First-principles data

r²SCAN+rVV10 predicts that the reaction Ru(EtCp)2 → C14H17Ru* + H* (by C-H scission; Ru(EtCp)2 = bis(ethylcyclopentadienyl)ruthenium) at a full inhibitor layer of acetylacetone (enol) (bound by Hacac → C5H7O2* + ½ H2; 2.7 per nm²), less one molecule per cell, on bare Co(0001) (1.47 nm² cell) (remark: not checked against measurements; an unconfirmed saddle; the inhibitors move aside, over an unknown barrier) has a transition-state energy relative to the separated reactants of -0.24 eV, an ETS − EIS, with the adsorbed state as initial state (IS) of 0.77 eV and a transition-state destabilization by the inhibitor (positive if raised), inhibited minus uninhibited surface at their respective best sites of 0.37 eV.

RPBE//r²SCAN+rVV10 gives the reaction aniline → NHPh* + H* (by N-H scission) on clean tantalum (110) surface (1.23 nm² cell) (remark: r2SCAN+rVV10 missed its lab check on barriers) an ETS − EIS, with the adsorbed state as initial state (IS) of 0.80 eV and a transition-state energy relative to the separated reactants of -0.53 eV.

r²SCAN-D4//ωB97X-D3(BJ) predicts that the reactant complex (RC) of the protolysis GaF3(g) + N2H4(g) → Ga(NH2NH)F2(g) + HF(g) (singlet) (remark: not checked against measurements) has a 298 K enthalpy referenced to the isolated reactants of -166.8 kJ mol⁻¹.

DFT-r2SCAN gives an O atom (bonded to 3 Ga; 3.76 Å from the defect) at an O vacancy holding one H (charge +1; as H on metal; the missing O was bonded to 1 Ga and 2 Zn; nearest metals Ga at 1.6 Å, Zn at 2.0 Å, Zn at 2.1 Å, Zn at 3.4 Å and Ga at 3.6 Å) in low-density amorphous InGaZnO4 (5.24 g/cm³) (remark: not checked against measurements; a learned potential made the glass; without the cell's charged background, about 0.2 eV higher per unit of positive charge; with the core hole its sign may differ) a ΔEB(O 1s, initial state) with respect to the pristine-film O average of 0.05 eV and a change in the atom's initial-state O 1s binding energy on introducing the defect of 0.11 eV.

DFT-r2SCAN predicts that Mg-Si co-doped wurtzite GaN with 12.5% Mg and 12.5% Si on the cation sites (stress-free, one quasi-random Ga36Mg6Si6N48 cell) (remark: not checked against measurements) has a thickness-mode electromechanical coupling coefficient kt² of 1.9 %.

B2GP-PLYP-D3(BJ)//ωB97X-D3(BJ) predicts that gaseous ZnEt(NHMe) (name: ethyl(methylamido)zinc) (remark: not checked against measurements) has a vertical IE of 7.99 eV and an adiabatic ionization potential of 7.75 eV.

rev-vdW-DF2 gives Ta(CH3)3Cl* → Ta(CH3)2Cl* + CH3* on TaN(10-11) (ε phase, N-term.) (remark: this method puts whole depositions too far uphill) a ΔE_rxn (species adsorbed separately) of -0.57 eV.

transition-state theory on rev-vdW-DF2//r²SCAN+rVV10 gives tetrakis(dimethylamido)hafnium adsorbed on a full inhibitor layer of acetic acid (bound by AcOH + OH* → C2H3O2* + H2O; 5.7 per nm²), less one molecule per cell, on (0001) surface of wurtzite CoO bearing 5.7 bridging OH groups per square nanometre, representing cobalt native oxide (1.40 nm² cell) (remark: not checked against measurements; this method nearly closes the oxide's gap; with estimated vibrations) a decadic logarithm of the molecular desorption rate constant in s⁻¹ at 150 °C of 12.1.

r²SCAN ΔSCF on r²SCAN+rVV10 geometries predicts that an O atom (bonded to C and Hf; accepting an H bond from N; one of 4 alike) of intact adsorbed Hf(OMe)4 on (0001) face of beta-Si3N4 bearing 6.0 NH2 and 6.0 NH species per square nanometre (coverage 0.67 per nm²) (remark: not checked against measurements) has a binding-energy shift ΔEb of the O 1s photoemission peak, with O attached to C and Hf in gaseous hafnium(IV) methoxide as the reference of -1.65 eV, an initial-state part of the O 1s shift (relative to O bonded to C and Hf in gaseous Hf(OMe)4) of -0.63 eV and a final-state (screening) part of the O 1s shift (relative to O bonded to C and Hf in gaseous Hf(OMe)4) of -1.02 eV.

r²SCAN+rVV10 predicts that Rh_5 on clean W-terminated WC(0001) (lowest form found, unreacted with the surface) (remark: this method missed its lab check; a larger cell may hold a lower, longer shape) has a cluster binding energy per atom vs. separated adatoms on the surface (positive = bound) of 0.26 eV, an adatom detachment energy (one atom, final state an isolated adatom) of 0.33 eV, a ΔE per atom relative to bulk metal of -0.35 eV, an Eb = (E_slab + n E_atom − E_cluster/slab)/n of 6.14 eV and a fragmentation energy into adsorbed clusters of 3 and 2 atoms of 0.60 eV.

HSE06 on r²SCAN geometries predicts that an O atom (bonded to 2 In, 1 Ga and 1 Zn; 3.94 Å from the defect) at interstitial H (charge -1; as a hydroxyl; nearest metals In at 2.7 Å, In at 2.7 Å, In at 3.0 Å, In at 3.3 Å and In at 3.5 Å) in amorphous In-Ga-Zn oxide (In:Ga:Zn = 3:1:1) (remark: such values missed their lab check; a learned potential made the glass; it may ionize in a larger cell; metals trap two of the electrons, and in HSE06 such forms are almost never as stable as charge +1) has an oxygen-17 quadrupolar coupling C_Q of 2.43 MHz.

rev-vdW-DF2 predicts that the reaction Ru(CH3C(CH)C(CH2)CH3)* → Ru* + CH3C(CH)C(CH2)CH3* on Ru(0001) has a Ru-C separation at the saddle point for the dissociating bond of 2.23 angstrom, a ν_imag of the transition state (magnitude, slab frozen) of 109 cm-1, a net QTAIM charge on the adsorbate in the transition state of -0.61 e and a ΔZPE‡ (forward) of -0.05 eV.

PBEsol on rescaled r²SCAN geometries (VASP) predicts that bismuth replacing silicon at the intrinsic stacking fault on the (111) plane in silicon carbide (F-43m, cubic) (charge +1, relative to its site in the bulk on the polar fault's lower-energy side) (remark: not checked against measurements; uncertain by about 0.01 eV from the potential step across the fault) has a site energy at 0.3 Å from the fault center toward the cation face (hexagonal stacking) of 0.124 eV, a relative energy of the site in a hexagonally stacked layer 2.2 Å from the fault centre towards the anion-terminated face of 0.190 eV and a segregation energy in a cubic-stacked layer 2.8 Å from the fault centre towards the cation face of 0.067 eV.

one-shot HSE06 on r²SCAN+rVV10 orbitals and geometries gives a freestanding (100)-oriented film of TiO2 in the α-PbO2 structure (Pbcn, 8 cation layers thick) (indexed on a 4.5 × 5.5 × 4.9 Å cell, bare) (remark: not checked against measurements; these methods wrongly put other TiO2 phases below rutile) a total energy referenced to the bulk rutile structure (space group P42/mnm) of 259.7 meV per cation and a bulk energy difference ΔE (parent crystal minus P42/mnm rutile) of -8.7 meV per cation.

LC-ωPBE + transition-state theory with a kT/h prefactor predicts that Ge DB with Ge_2O backbonding near the SiO2/Ge(001) interface (0.6 Å into the Ge from interface 1, total charge 0, reaction: Ge• + H2O → Ge-OH + H) (remark: one path at one site in one model; the bonds that change differ from those named; the released atom ends up bonded, not free; an end point may not be fully relaxed; not checked against measurements) has a log10 kr (s⁻¹, ZPE-corrected, T = 125 °C) of 6.1 and a log10 kr (s⁻¹, ZPE-corrected, T = 400 °C) of 9.1.

rev-vdW-DF2 gives the reaction SiBrN(CH3)2* → N(CH3)2* + SiBr* on Si-terminated hexagonal MoSi2(10-11) (remark: not checked against measurements) a ΔE_rxn (species adsorbed separately) of -0.02 eV.